DFT results

We ran DFT (r2SCAN) on Ta2GaC MAX phase [P6_3/mmc, hexagonal] (at 600 K) (remark: metallic, and in good metals electrons carry most of the heat; by r2SCAN, their part is 38 W/(m K) at 300 K; the lattice part leaves out scattering by electrons, so may be too high) and found that its phonon thermal conductivity is 9.0 W/m-K, its lattice contribution to thermal conductivity in the isotopically pure limit is 9.1 W/m-K, its lattice thermal conductivity at a grain size of 100 nm is 6.5 W/m-K, its lattice thermal diffusivity is 3.3 mm²/s, its isochoric heat capacity Cv is 2.77 MJ/(m³ K) and its heat-capacity-weighted anharmonic linewidth-to-frequency ratio in percent is 1.3.